{"formula": "In2AlN3", "sg": "Pm", "xc": "HSE06", "mean separation ⟨d⟩ between aluminum and its 4 closest neighbors [Å]": 1.938}
{"formula": "orthorhombic AlGa3AsSb3", "sg": "Pmm2", "xc": "HSE06", "mean separation ⟨d⟩ between aluminum and its 4 closest neighbors [Å]": 2.588}
{"formula": "orthorhombic Al3InP3Sb", "sg": "Pmm2", "xc": "HSE06", "mean separation ⟨d⟩ between aluminum and its 4 closest neighbors [Å]": 2.469}
{"formula": "orthorhombic ordered Al0.25Ga0.75N", "sg": "Amm2", "xc": "HSE06", "mean separation ⟨d⟩ between aluminum and its 4 closest neighbors [Å]": 1.897}
{"formula": "monoclinic In2Al2SSe3", "sg": "Cm", "xc": "HSE06+D3", "mean separation ⟨d⟩ between aluminum and its 4 closest neighbors [Å]": 2.453}
{"formula": "Li2AlGaS3Se", "sg": "P1", "xc": "r²SCAN", "mean separation ⟨d⟩ between aluminum and its 4 closest neighbors [Å]": 2.293}
{"formula": "monoclinic GaAlIn2As2PSb", "sg": "Pm", "xc": "r²SCAN", "mean separation ⟨d⟩ between aluminum and its 4 closest neighbors [Å]": 2.520, "mean separation ⟨d⟩ between indium and its 4 closest neighbors [Å]": 2.652}
{"formula": "monoclinic AlInPSb", "sg": "Cm", "xc": "HSE06", "mean separation ⟨d⟩ between aluminum and its 4 closest neighbors [Å]": 2.506, "mean separation ⟨d⟩ between indium and its 4 closest neighbors [Å]": 2.707}